| Compound | Space group | System | Functional | Volume per atom [Å³ per atom] |
|---|---|---|---|---|
| HfZrO2Se2 | Pmm2 | at 2 GPa | PBEsol | 19.2 |